Calculated properties

Compound & Space group & Method & Result & measured \\
\hline
cubic perovskite CsCaCl3 & - & vdW-DF-cx & lattice constant a 5.368 Å & a = 5.396 Å (perovskite) \\
LaVO4 & P21/c & vdW-DF2 & energy of formation -3.39 eV per atom & - \\